First-principles data

Task: estimate the r²SCAN result for a neutral Ta-on-Ti antisite defect in orthorhombic TiTaMo₄ (space group Cmmm) (36-site supercell).
Answer: mean outward displacement of first-shell atoms from the defect site 0.002 angstrom and greatest distance moved by any host atom 0.014 angstrom